With PBEsol ΔSCF on r²SCAN+rVV10 geometries, we obtain for an N atom (in C6H18N3Zr; bonded to 2 C and Zr; accepting an H bond from N; one of 3 alike) of the adsorbed product of the step N-H* + Zr(NMe2)4 → N-Zr(NMe2)3* + HNMe2 on β-Si<sub>3</sub>N<sub>4</sub>(0001) slab terminated by 6.0 NH<sub>2</sub> and 6.0 NH per square nanometer of surface (θ = 0.67 nm⁻²) (remark: its lab check passed, but had no case like this; the product may have lower forms) a N 1s core ionization energy (relative to the vacuum level of the surface with no adsorbate, calibrated using one experimental peak) of 401.39 eV and a N 1s BE shift from the substrate signal of 0.84 eV.

Calculations on gaseous GeCl3I⁻ (doublet, anion of: trichloroiodogermane) with ωB97X-D3(BJ) yield a zero-point vibrational energy (ZPVE) of 0.103 eV, a lowest harmonic frequency of 41 cm-1 and a maximum harmonic wavenumber ν̃_max of 363 cm-1.

With DFT-r2SCAN, we obtain for Sr<sub>Hf</sub> in monoclinic hafnium(IV) oxide (overall spin moment 0 μB when the defect charge is 0, 1 μB when it is -1, metastable arrangement when it is -1) (remark: one charge is never the lowest (negative U); such values missed their lab check) a Franck–Condon relaxation energy in charge state -1 after a vertical transition from charge state 0 of 4.12 eV.

With harmonic transition-state theory on rev-vdW-DF2, we obtain for the elementary step CH<sub>3</sub>CH<sub>2</sub>CH<sub>2</sub>CH<sub>3</sub>* + * → CH<sub>3</sub>CH<sub>2</sub>CH<sub>2</sub>CH<sub>2</sub>* + H* on θ-CuAl<sub>2</sub>(001) with Al termination (remark: this method missed its lab check on barriers) a log₁₀ of the forward rate constant k<sub>f</sub> (s⁻¹) at 200 °C of -1.8, a log₁₀ of the forward rate constant k<sub>f</sub> (s⁻¹) at 300 °C of 0.6, a log₁₀ of the forward rate constant k<sub>f</sub> (s⁻¹) at 400 °C of 2.3, a log10 k<sub>b</sub> (s⁻¹ per site, unit coverages) at 300 °C of 3.0 and a log₁₀ of the surface reaction probability per collision from the gas phase at 300 °C of -11.9.

Calculations on Hf<sub>0.5</sub>Zr<sub>0.5</sub>O<sub>2</sub>:Ti (6.25 cat%) in the monoclinic P21/c phase (lattice-matched to the polar phase's (111) plane under +2% biaxial strain, own minimum-energy orientation, cation disorder from a single Hf<sub>15</sub>Zr<sub>15</sub>Ti<sub>2</sub>O<sub>64</sub> SQS) with r²SCAN+rVV10 yield an effective coordination number around Ti of 6.1, an average length of bonds to Ti of 2.025 Å, an effective coordination number around Hf of 6.7, an average length of bonds to Hf of 2.125 Å, an effective coordination number around Zr of 6.7 and an average length of bonds to Zr of 2.136 Å.

Calculations on Cu substituting for Pt at the unstable stacking fault for 1/6[11-2] slip on (111) in platinum (Pt) (Fm-3m) with DFT-r2SCAN yield a Bader charge of Cu at the site nearest the fault plane of 0.48 e, a nearest-neighbour distance of Cu at the site closest to the fault plane of 2.735 Å, a net atomic charge of Cu from Bader analysis, far from the fault of 0.48 e, a nearest-neighbor distance of Cu far from the fault of 2.742 Å and a V<sub>rel</sub> (far from the fault) of -3.2 Å3.

With binary-encounter-Bethe (BEB) theory on Hartree-Fock orbitals with an ωB97M-V threshold, we obtain for gaseous Ir(O2CH)3 (name: tris(formato)iridium) (remark: not checked against measurements; Hartree-Fock's electronic state may differ from DFT's) a peak total electron-impact ionisation cross-section of 17.8 Å² and a peak position of the electron-impact ionization cross section of 97 eV.

With harmonic transition-state theory on rev-vdW-DF2, we obtain for CH<sub>3</sub>NCCH* → CH<sub>2</sub>NCCH* + H* on Ru(10-11) (remark: this method missed its lab check on barriers) a log₁₀ of the forward rate constant k<sub>f</sub> (s⁻¹) at 200 °C of 6.0, a log₁₀ of the forward rate constant k<sub>f</sub> (s⁻¹) at 300 °C of 7.1, a log₁₀ of the forward rate constant k<sub>f</sub> (s⁻¹) at 400 °C of 8.0 and a log10 k<sub>b</sub> (s⁻¹ per site, unit coverages) at 300 °C of 6.7.

Calculations on Ir_6 on Si(111) terminated with 1 ML CH<sub>3</sub>, counted as one CH<sub>3</sub> per top Si atom (lowest-energy structure found, unreacted with the surface) with HSE06+D3(BJ)//r²SCAN+rVV10 (remark: the same calculation in r2SCAN+rVV10 missed its lab check; a larger cell may hold a lower, longer shape; rests on an intact structure that is metastable against reacting with the surface) yield a binding energy per atom relative to free atoms (positive = bound) of 3.69 eV and an energy cost of dividing into two surface-bound clusters with 4 and 2 atoms of 4.96 eV.

Calculations on an O atom (bonded to 1 In, 1 Ga and 2 Zn; 2.51 Å from the defect) at an O vacancy holding two H (charge +2; as one H on metal and a hydroxyl; the missing O was bonded to 2 In, 1 Ga and 1 Zn; nearest metals Ga at 1.7 Å, Zn at 2.0 Å, In at 2.6 Å, In at 2.9 Å and Ga at 3.1 Å) in amorphous InGaZnO4 of low density (5.53 g/cm³) with DFT-r2SCAN (remark: such values missed their lab check; a learned potential made the glass) yield a ¹⁷O quadrupole coupling constant (C_Q) of -3.33 MHz and a quadrupole asymmetry parameter η of 0.85.

With rev-vdW-DF2, we obtain for the coincidence interface of Si-terminated CoSi2(111) with two sheets of graphene (matched at 3:7 surface cells, rotated by 10.9°, graphene strained by 0.1% and 0.1%) (remark: not checked against measurements; an idealized interface) a work of separation for cohesive failure in the CoSi<sub>2</sub>, leaving its interfacial layer bonded to the other side of 3.23 J m-2.

Calculations on gallium sesquioxide (Ga<sub>2</sub>O<sub>3</sub>) (C2/m) (isostructural with β-Ga2O3, a > c > b, 104° between a and c, [101] tensile strain under uniaxial stress conditions) with DFT-r2SCAN yield a small-strain Young's modulus of 151 GPa.

Calculations on CuZr<sub>2</sub>S<sub>4</sub> (Fd-3m) (r2SCAN lattice parameters and atomic positions) with DFT-r2SCAN yield a ballistic conductance per unit area across the (001) plane of 0.318 ×10¹⁵ S/m², a ballistic conductance per unit area across the (110) plane of 0.343 ×10¹⁵ S/m² and a ballistic conductance per unit area across the (111) plane of 0.353 ×10¹⁵ S/m².

Calculations on an extra Mg atom in amorphous Si2N2O (charge 0, mean over cells' lowest sites) with DFT-r2SCAN (remark: a learned potential made the glass; the guest binds to a flaw of the glass in some cells) yield a total spin magnetic moment of 0 Bohr magnetons.

With DFT-PBEsol, we obtain for ZrMoGe (Pnma) (r2SCAN-relaxed structure, b < a < c) a ρλ along the a axis at constant λ of 17.5 ×10⁻¹⁶ Ω m², a product of bulk resistivity and electron mean free path for current along b, with constant mean free path of 27.0 ×10⁻¹⁶ Ω m², a resistivity–mean free path product for transport along c, constant-λ approximation of 20.4 ×10⁻¹⁶ Ω m² and a ρλ (constant λ, from direction-averaged σ) of 21.0 ×10⁻¹⁶ Ω m².

Calculations on the reaction H* + H* → H2(g) (recombinative desorption) at two bonded surface atoms (Ga-H and N-H) on otherwise bare GaN(10-10) surface under −3.0% biaxial strain (slab model with a 1.24 nm² lateral cell) with ωB97M-V//r²SCAN+rVV10 (remark: r2SCAN+rVV10 missed its lab check on barriers) yield an E<sub>a</sub> of 2.79 eV and a ΔE‡_rev (adsorbed products) of 0.87 eV.

Calculations on *Al(C<sub>2</sub>H<sub>5</sub>)<sub>2</sub>Cl → *Al(C<sub>2</sub>H<sub>5</sub>)<sub>2</sub> + *Cl on Al<sub>3</sub>Ta(110) (Al-terminated) with rev-vdW-DF2 yield a TS Al···Cl distance (bond cleavage) of 5.40 Å, a magnitude of the TS imaginary frequency with the slab atoms held fixed of 34 cm-1, a net charge on the adsorbate at the saddle point (Bader partitioning) of -1.14 e and a zero-point vibrational energy correction to the forward reaction barrier of -0.02 eV.

Calculations on the reaction O-H* + Ti(NMe2)4 → O-Ti(NMe2)3* + HNMe2 (first ligand exchange) on OH-terminated anatase TiO<sub>2</sub>(001) with 4.7 terminal OH groups per nm² (slab model with a 1.28 nm² lateral cell) with HSE06-D3(BJ)//r²SCAN+rVV10 (remark: not checked against measurements) yield an energy of reaction between isolated reactants and isolated products of -1.46 eV, an overall reaction energy at the best site found, separated reactants to separated products of -1.77 eV, a reaction energy to the adsorbed product state, referenced to the separated reactants, before desorption of -2.00 eV and a ΔE<sub>des</sub> of the gaseous product of 0.54 eV.

Calculations on Cu on Zr's site in ZrO2 (P42/nmc) with r²SCAN with HSE06 band edges (remark: such peaks were too low in GaN; this method missed its lab check on levels) yield a free-to-bound emission peak (radiative electron capture, initial q = -1) of 2.82 eV.

Calculations on a Hf atom (bonded to O and 11 C) of gaseous methoxo(methyl)bis(methylcyclopentadienyl)hafnium (Hf(MeCp)2Me(OMe)) (gas phase, single molecule) with r²SCAN+rVV10 yield a r(Hf-O) of 1.93 Å, a shortest Hf–C bond length of 2.26 Å and a max. Hf-C bond distance of 2.55 Å.

Calculations on the gas-phase dissociative ionization e⁻ + CoCp(PH3) → CoCp⁺ + PH3 + 2 e⁻ with ωB97M-V//ωB97X-D3(BJ) (remark: not checked against measurements) yield a thermodynamic threshold (T = 0 K) of 8.16 eV.

With RPBE//rev-vdW-DF2, we obtain for the elementary step SiCl<sub>4</sub>* → SiCl<sub>3</sub>* + Cl* on the Si-terminated (011) surface of IrSi (axes b < a < c) an apparent activation barrier, referenced to the gas-phase reactant of 1.38 eV.

Calculations on In<sub>Ga</sub> in CuAu-ordered Ga<sub>0.5</sub>Al<sub>0.5</sub>As (ordered alloy) with DD-RSH-CAM yield a shortest In–As bond length, q = 0 of 2.59 Å and an In displacement from the ideal lattice site, charge state 0 of 0.01 Å.

With HSE06 (relaxed in HSE06) + transition-state theory with r²SCAN prefactors, we obtain for hydrogen interstitial defect in a-In-Ga-O, In/Ga = 1/2 (remark: a learned potential made the glass; the activation energy is too high, to judge by measurements) a sample-to-sample σ of the diffusion activation energy E<sub>a</sub>(D), charge +1, temperature range 100–400 °C of 0.18 eV.